{"formula": "otherwise hydrogen-covered silicon (110) surface", "case": "reaction SiH3Cl(g) → SiH3* + Cl* (dissociative adsorption) at two top atoms that surface each other across a trough (bare Si and bare Si), surface supercell of 1.25 nm²", "xc": "transition-state theory on HSE06-D3(BJ)//r2SCAN+rVV10", "remark": "r2SCAN+rVV10 missed its lab check on barriers", "log10 of the gas-surface reaction rate in s⁻¹ per free site at a reactant gas pressure of 1 Torr and 400 °C": 1.5, "log10 of the gas-surface reaction rate in s⁻¹ per free site at a reactant gas pressure of 1 Torr and 600 °C": 1.9, "log10 of the gas-surface reaction rate in s⁻¹ per free site at a reactant gas pressure of 1 Torr and 800 °C": 2.1, "log10 of the gas-surface reaction rate in s⁻¹ per free site at a reactant gas pressure of 1 Torr and 1000 °C": 2.4, "log10 of the rate constant in s⁻¹ from the adsorbed state at 400 °C": 8.7, "log10 of the rate constant in s⁻¹ from the adsorbed state at 600 °C": 9.5}